{"formula": "KY(SO4)2", "sg": "C2", "xc": "r²SCAN", "ρ [g cm⁻³]": 3.13, "cohesive energy (E_coh) [eV/atom]": 5.03}
{"formula": "Tl2Cu2O3", "sg": "C2/m", "xc": "r2SCAN+rVV10", "calculated bandgap energy [eV]": 0.00}
{"formula": "Rb2CuHgBr6", "sg": "P1", "xc": "r2SCAN+rVV10", "V/N [A^3/atom]": 32.0}
{"formula": "Mg2Au3Ga", "sg": "P-3m1", "xc": "PBE", "ρ [g cm⁻³]": 11.03, "E_hull (compound itself excluded from the hull) [meV atom⁻¹]": 32, "cohesive energy (E_coh) [eV/atom]": 2.92, "N(E_F) [per eV per atom]": 0.29}
{"formula": "MgW3N6", "sg": "P63/mmc", "xc": "r²SCAN", "remark": "without LO-TO splitting", "highest optical phonon frequency at Γ [1/cm]": 1084}
{"formula": "Ca2PaSi6", "sg": "R3m", "xc": "r²SCAN", "remark": "the magnetic order is undecided", "net magnetization [Bohr magnetons per atom]": 0.00}
{"formula": "LuTiO3 perovskite", "case": "transition: Curie", "xc": "r2SCAN fit to orders, Monte Carlo", "Curie temperature from energy mapping [K]": 143}
{"formula": "Li5PS", "sg": "P4/mmm", "xc": "HSE06", "calculated bandgap energy [eV]": 2.10}
{"formula": "ytterbium oxybromide", "sg": "Pmmn", "xc": "r2SCAN+D4", "remark": "the magnetic order is undecided", "maximum local moment m_max [μB]": 0.91, "saturation magnetization [T]": 0.17, "ferromagnetic stabilization energy relative to the lowest competing magnetic order [meV per magnetic atom]": 0.0}
{"formula": "Li3SrCo2Ga6", "sg": "P6/mmm", "xc": "a learned potential, which relaxed it where DFT didn't", "volume from machine-learning force field relaxation without DFT refinement [A^3/atom]": 15.59, "MLIP formation energy of the MLIP-relaxed structure [eV/atom]": -0.259, "MLIP E_hull (MLIP-relaxed structure) [meV atom⁻¹]": 122}
{"formula": "antifluorite rubidium monoxide", "measured": "cohesive energy = 2.56 eV per atom (atomization enthalpy at 298 K, from measured heats, thermochemical cycle)", "xc": "AFQMC on cohesion (with the RPA's size correction)", "AFQMC cohesive energy [eV/atom]": 2.54, "proportion of the cohesion energy arising from correlation effects [%]": 64}
{"formula": "Eu2AlSiO6", "sg": "I4/mmm", "xc": "r²SCAN", "V/N [A^3/atom]": 10.1}